Simulation summary

| Crystal | Space group | Case | Functional | εs | experiment |
|---|---|---|---|---|---|
| orthorhombic Bi₂SiO₅ (bismuth metasilicate) | No. 36 | ε_biax = -1% in the (100) plane | r²SCAN | 34.9 | unstrained Bi2SiO5 (orthorhombic, Cmc21): static permittivity = 30 |